First-principles data

When a W-for-Hf substitution (WHf) in m-HfO2 (charge +1, spin 1/2, about C1 symmetry, nucleus: Hf with 7 O at 2.03 to 2.24 Å, 3.3 Å from the atom with the most spin) is calculated with r²SCAN on HSE06 geometries (remark: hardly checked against measurements for such a metal; the isotropic part lacks core polarization), the Hf-177 isotropic HFCC is 9.44 MHz and the ¹⁷⁷Hf dipolar HFC A_dip (A∥ = A_iso + 2A_dip) is 0.42 MHz.